amorphous GaZnO_x (Ga/Zn = 5/1), Ga atom (bonded to 5 O; 3.55 Å from the defect) at an O vacancy (charge 0; the missing O was bonded to 1 Ga and 2 Zn; nearest metals Ga at 1.5 Å, Zn at 1.6 Å, Zn at 2.5 Å, Ga at 3.2 Å and Ga at 3.5 Å) | DFT (r2SCAN) (remark: such values missed their lab check; a learned potential made the glass) | nuclear quadrupole coupling constant C_Q of ⁷¹Ga -8.3 MHz | EFG asymmetry parameter η 0.41